Formula & Space group & Method & Result \\
\hline
TiHg & P4/mmm & r2SCAN & quadrupole coupling size (Hg) 233 MHz; highest NQR line (Hg) 116 MHz \\
gamma-In2Se3 & P61 & HSE06 with spin–orbit coupling & undoped conductivity over relaxation time (900 K) 5.9e-05 ×10¹⁸ per Ω m s \\
In5Bi & Cmmm & r2SCAN & energy above hull 72 meV/atom \\
SrCa$_2$WN$_4$ & Pbca & r2SCAN & hole Frohlich coupling 6.79 \\
Bi(0001) on SiO2(0001) (quartz structure) & - & r²SCAN+rVV10 & spacing 3.37 Å \\
Sc$_3$MgCo$_8$ & R3m & r²SCAN with spin–orbit coupling & magnetic anisotropy constant 0.051 MJ/m³; magnetic anisotropy energy 0.0065 meV per magnetic atom \\
VMn3Ru4 & Pmmm & r²SCAN with spin–orbit coupling & magnetic anisotropy constant 0.16 MJ/m³; magnetic anisotropy energy 0.036 meV per magnetic atom; magnetic anisotropy field 0.36 T; magnetic hardness parameter 0.40; bound on the energy product 216 kJ/m³ \\
LaCuFeO$_4$(O$_2$) & P1 & r²SCAN+U & rms displacement along one axis at 0 K (La) 0.036 Å; rms displacement along one axis at 0 K (Cu) 0.042 Å; rms displacement along one axis at 0 K (Fe) 0.041 Å; rms displacement along one axis at 0 K (O) 0.066 Å \\